First-principles data

DFT (r2SCAN) run on Mg₃Y₂Co₂ (C2/m, #12), (010) plane strained biaxially by +3% finished: electronic density of states near the Fermi level (within about 0.2 eV) = 0.715 states/eV per atom, strain energy per atom = 6.319 meV per atom, mean biaxial stress (tension positive) = 1.538 GPa
DFT (PBEsol) run on GGG (gadolinium gallium garnet) finished: Poisson's ratio νH in the Hill approximation = 0.292, speed of sound (longitudinal, polycrystalline) = 6.200 km/s, S-wave velocity of the polycrystalline material = 3.361 km/s, Debye characteristic temperature from elastic data = 490.9 K [experiment: Poisson's ratio 0.28 (garnet, single crystal), longitudinal speed of sound 6.393 km/s (garnet, single crystal, 298 K, Hill average of single-crystal constants, adiabatic, ultrasonic pulse), transverse speed of sound 3.529 km/s (garnet, single crystal, 298 K, Hill average of single-crystal constants, adiabatic, ultrasonic pulse), Debye temperature 520 K]
DFT (r2SCAN) run on Pd5AuSb (P4/mmm) finished: C33 = 192.2 GPa, C44 = 61.00 GPa, Poisson's ratio νH in the Hill approximation = 0.380, speed of sound (longitudinal, polycrystalline) = 4.215 km/s, S-wave velocity of the polycrystalline material = 1.854 km/s, Debye characteristic temperature from elastic data = 242.0 K
AM05 run on La₅As₄Bi (I4/mmm, #139) (remark: doubtful: it includes the strain energy of another functional's geometry) finished: formation enthalpy = -1.38 eV atom⁻¹
GFN1-xTB (tight binding) run on MgPb3Se2Te2 (R3m) finished: lowest ω_opt(Γ) (< 0 if imaginary) = 48.08 cm-1
DFT (r2SCAN) run on SrMgAg₂Au₃ (C2, #5) finished: Debye characteristic temperature from elastic data = 190.1 K
DFT (r2SCAN) run on Ti₆RuBi (Pm3̄, #200), at 6 GPa finished: average volume per atom = 16.3 Å³/atom
DFT (r2SCAN) run on CoNi2Si4 (R-3m), on the lattice of PtNi2Si4 finished: mean NN distance = 2.347 Å, mean bond length between the Co site and its 8 nearest neighbours = 2.394 Å
vdW-DF3-opt1 run on TiPdNiGa (F4̄3m, #216) finished: bulk modulus K = 178 GPa
TPSS run on Pd3Au3In2 (Pmmm) finished: reflectance (589 nm) = 59.71 %, real refractive index (589 nm) = 2.425, Im(ñ) at 589 nm = 3.514, real refractive index (193 nm) = 1.443, Im(ñ) at 193 nm = 1.783
hybrid DFT (HSE06) run on In₂TiSe₃ (P2₁/m, #11), with the lattice vectors of In₂HfSe₃ finished: calculated energy gap = 0.37 eV
HSE06+D3 run on fcc Ar (Fm-3m) (remark: doubtful: two programs disagree under rVV10) finished: a = 5.576 Å, mean NN distance = 3.943 Å, shortest interatomic distance involving Ar = 3.943 Å [experiment: a = 5.31 Å (fcc)]
DFT (r2SCAN) run on AlB₄N₅ (I4̄, #82) finished: mh* (harmonic average over directions) = 0.579 m_e
hybrid DFT (HSE06) run on PdS₂I₆ (P1̄, #2) finished: calculated energy gap = 1.47 eV
hybrid DFT (HSE06) run on KAgCrO₄ (I4̄, #82) finished: calculated direct band gap = 3.474 eV
rev-vdW-DF2 run on IrSF (P3m1) finished: bulk modulus K = 59 GPa